Ga2 La1 Lu1 O6 (No. 155)
functional: r2SCAN meta-GGA
me*: 0.44 mₑ

L12 ZrAl3 (No. 221), point defect Hf_Zr, 1 in every 8 substituted
functional: SevenNet-0 (machine-learned potential)
substitution energy E_sub: 0.3 eV

Al2 Mg2 S3 Te2 (No. 164), two-dimensional structure, number of layers: 2
functional: HSE06+D3
mean nearest-neighbor separation: 2.419 Å
geometric thickness (center to center of the outermost atoms): 28.45 Å
mean spacing of neighbouring layers: 16.08 Å

Br1 Cl3 H4 Yb4 (No. 107)
functional: r2SCAN meta-GGA
me*: 0.61 mₑ